First-principles data

Mg2HfO4 (#227) was studied in r2SCAN, where its elastic stiffness C11 equals 219 GPa, its elastic stiffness C12 equals 127 GPa and its elastic stiffness C44 equals 94.7 GPa.
Within r2SCAN, NbMnGe (#189) is found to have a L* (CIELAB colour) of 76, a CIELAB red-green coordinate a* of 2, a CIELAB b* of 2 and a C* of 3.